Crystal; System; Theory; Remark; Result
InGaZnO4 (amorphous, low density, 4.75 g/cm³); "O atom (neighbours Ga at 1.83 Å (which has 3 O), Ga at 1.91 Å (4 O), In at 2.17 Å (5 O); 3.24 Å from the defect) at an O vacancy (charge +1; the missing O was bonded to 1 In and 1 Ga; nearest metals Ga at 1.9 Å, In at 1.9 Å, In at 3.2 Å, Zn at 3.5 Å and Zn at 3.9 Å)"; HSE06 on r2SCAN geometries; "a learned potential made the glass; this form is never the stable one in HSE06"; "s contribution to the local spin moment in the PAW sphere 0.005 electrons; p-projected spin density integrated over the atomic PAW sphere 0.053 electrons"
isolated neutral Cr–Ge diatomic system; energies in the center-of-mass system, collision at zero impact parameter, lowest state found; scalar-relativistic Hartree-Fock; not checked against measurements; "r_min(E = 1000 eV) 0.535 Å; r_min(E = 3000 eV) 0.3781 Å"
reactant adduct in the vapor-phase ligand-exchange step MoOF4 + Al(CH3)2Cl → MoOClF3 + Al(CH3)2F; spin-zero state; PW6B95-D3(BJ)//ωB97X-D3(BJ) (ωB97X-V for some structures); not checked against measurements; relative enthalpy at 298 K (vs. separated reactants) -60.8 kJ mol⁻¹
Ge_Ni in δ-Ni2Si(100) (Ni-terminated, 4.4 Å below the surface); cell edges b₀ < a₀ < c₀; rev-vdW-DF2; -; "Ge height above the topmost atoms of the clean surface -4.28 Å; off-site displacement of Ge 0.31 Å; shortest d(Ge–Ni) 2.40 Å; shortest d(Ge–Si) 2.57 Å; QTAIM charge of Ge 0.13 e; Δr_max (host atoms) 0.33 Å"
gas-phase dissociative electron attachment e⁻ + nBuOH → CH2CH2OH + C2H5⁻; parent molecule: 1-butanol; CCSD(T)//ωB97X-D3(BJ); not checked against measurements; thermochemical onset at 0 K 3.97 eV
Pb-atom interstitial in amorphous SiCN:H film material with hydrogen concentration of 39 at.%; charge +1, Fermi level at the gap centre, ⟨lowest-energy site⟩ averaged over the simulation cells; r2SCAN+rVV10 on r2SCAN geometries; "not checked against measurements; the glass is a bond-switching model; charge or spin leaves the guest in some cells"; "solution energy referenced to bulk Pb 2.16 eV; solution energy relative to a free lead atom -0.94 eV"
Mo(CO)6 on partially silylated alpha-cristobalite SiO2(101) with 2.4 OSiMe3 and 2.4 OH per nm²; adsorbed without dissociation, 0.61/nm²; rev-vdW-DF2//r2SCAN+rVV10; "not checked against measurements; one of several forms of this termination"; E_slab+ads − E_slab − E_ads,free -0.41 eV
isolated neutral Ag–Hf diatomic system; zero of energy at infinitely separated atoms, lowest electronic state obtained; scalar-relativistic ωB97M-V; "not checked against measurements; lacks spin-orbit coupling, which matters here"; "potential energy of interaction with the atoms 1.1 Å apart 149.4 eV; potential energy of interaction with the atoms 1.2 Å apart 95.07 eV; potential energy of interaction with the atoms 1.3 Å apart 61.03 eV; potential energy of interaction with the atoms 1.4 Å apart 39.25 eV; potential energy of interaction with the atoms 1.5 Å apart 25.32 eV; potential energy of interaction with the atoms 1.6 Å apart 16.36 eV"
tetragonal (P42/nmc) Hf0.5Zr0.5O2 with Mg on 6.25% of the cation sites and compensating vacancies on 3.12% of the O sites; stress-free, one quasi-random Hf15Zr15Mg2O62 cell; HSE06; "not checked against measurements; the tetragonal cell is distorted, and is tetragonal only on average"; mean high-frequency relative permittivity 4.44
aqueous-phase scission of the germanium–silicon bond in GeH2(SiH3)-SiH3 (a molecular model for SiGe) by NH3; adduct-free direct pathway, 1 M etchant, 3 added explicit waters; ωB97M-V/C-PCM//B3LYP-D4; "this method missed its lab check; ωB97M-V's barriers for Ge and SiGe are far above those from measured etch rates"; "activation free energy at 25 °C (largest rise from the reactants or any earlier minimum) 183.1 kJ mol⁻¹; log10 of the pseudo-first-order Eyring rate constant per bond in s⁻¹ at 25 °C and 1 mol/L etchant -19.3"
the gas-phase reaction Ru(C2H5)Cp(CO) + Si(OOH)(OSiH3)3 → RuH(OOSi(OSiH3)3)(C2H5)Cp(CO); "second reactant: a molecular model of a hydroperoxide; surface modeled: silica"; ωB97X-D3(BJ); a species has a lower, rearranged form; "change in entropy from reactants to products at 298 K and 1 bar -220.6 J/(mol K); zero-point energy difference (products minus reactants) 3.3 kJ mol⁻¹"
a-InZnO (In:Zn = 5:1); "O atom (bonded to 3 In; 2.98 Å from the defect) at an O vacancy holding one H (charge +1; as H on metal; the missing O was bonded to 1 In and 2 Zn; nearest metals In at 1.8 Å, Zn at 2.1 Å, Zn at 2.7 Å, In at 3.6 Å and In at 3.6 Å)"; r2SCAN; "not checked against measurements; a learned potential made the glass; without the cell's charged background, about 0.2 eV higher per unit of positive charge; with the core hole its sign may differ"; "O 1s BE shift (initial state only) vs. mean O BE of the defect-free film 0.11 eV; O 1s BE shift (initial state only, same atom, defective minus pristine) 0.23 eV"